Computed values

crystal; symmetry; case; method; remark; result
h-BN; P63/mmc, No. 194; W_{i}; r2SCAN+rVV10; "the spin is unsure; a lower state may be missing"; W local moment for q = +1 (PAW sphere) 0.91 Bohr magnetons
a-SiO2 with 4.1 OH/nm²; -; etch step (*O)3Si(OH) + HF(g) + H2O(g) → (*O)2SiF(OH) + *OH + H2O(g) (HF breaking the Si-O back bond, with H2O as the proton's relay), at a site where one Si atom starts bonded to O at 1.59, O at 1.61, O at 1.64, O at 1.65 Å, 1.45 nm² cell; rev-vdW-DF2//r2SCAN+rVV10; "not checked against measurements; a better way to the gas may need less; one patch of a glass that a learned potential made; one site of one small amorphous model; the surface is metastable, as it has a lower form"; product desorption energy 0.75 eV
Si-I; -; Cd_{Si}, charge 0, spin 1, about C3v symmetry, nucleus: Cd with 4 Si at 2.47 to 2.58 Å, part of the defect, 2.57 Å from the atom with the most spin; DD-PBE0 on HSE06 geometries; the ground state is unsure; site spin magnetisation (Voronoi-cell integration) 0.220 electrons
amorphous InGaZnO4 of low density (4.75 g/cm³); -; "In atom (neighbours O at 2.06, 2.07, 2.08 and 2.10 Å; nearest metal Zn at 3.01 Å; 3.78 Å from the defect) at an O vacancy holding one H (charge 0; as H on metal; the missing O was bonded to 1 Ga and 3 Zn; nearest metals Ga at 1.6 Å, Zn at 1.8 Å, Zn at 2.2 Å, Zn at 3.7 Å and Zn at 3.8 Å)"; r2SCAN; "a learned potential made the glass; this form is never the stable one in HSE06"; "s-projected atomic spin population (PAW sphere) 0.006 electrons; atomic p spin population (PAW sphere) 0.003 electrons; nd↑ − nd↓ in the atom's PAW sphere 0.000 electrons"
the reaction CuH* → Cu* + H* on Al-terminated θ-CuAl2(001); -; -; optB88-vdW//rev-vdW-DF2; "the same calculation in rev-vdW-DF2 missed its lab check; the surface itself rearranges"; activation energy (Ea) relative to the adsorbed reactant state 0.34 eV
clean W(110); -; "MoOCl4 adsorbed on a full inhibitor layer of trimethoxy(propyl)silane (bound by Si(nPr)(OMe)3 → SiC5H13O2* + CH2O* + ½ H2; 2.0 per nm²), 1.48 nm² cell"; rev-vdW-DF2//r2SCAN+rVV10; "not checked against measurements; the adsorbed precursor is ionized, so this holds only at about one per cell"; adsorption energy for molecular (undissociated) adsorption, negative if favourable -2.47 eV
dimerized Ge(100)-(2×1) surface saturated with one H atom per dimer atom; -; GeH4 adsorbed, 1.28 nm² cell, gas at 10 Pa; transition-state theory on rev-vdW-DF2//r2SCAN+rVV10; not checked against measurements; log₁₀ of the equilibrium fractional surface coverage of the undissociated molecule at 250 °C, reactions excluded -8.8
elementary step SiHF3* → SiHF2* + F* on the Ru/Si-terminated (110) surface of RuSi in the CsCl structure type; -; -; harmonic transition-state theory on RPBE//rev-vdW-DF2; "the barrier may be too low, as DFT didn't follow the whole path; it probably has a faster way to split; DFT didn't follow the whole path"; "log10 of the reverse rate constant in s⁻¹ at 300 °C, per site at unit coverages -1.2; log₁₀ of the surface reaction probability per collision from the gas phase at 300 °C -16.5"